First-principles data

tetragonal Al4InY5 (No. 123), neutral aluminum-site vacancy (site 1 of 2), cell size N_atoms = 40
functional: DFT-LDA
density of states within about 0.4 eV of the Fermi level: 0.535 states/eV per atom